Computed values

Cl3H4KMnO2 in P-1, N atom occupying an O lattice site (N_O) (site 2 of 2), 1 in 8 by DFT (PBEsol) => net spin moment of the cell 19 μB, largest spin moment on one atom 4.269 μB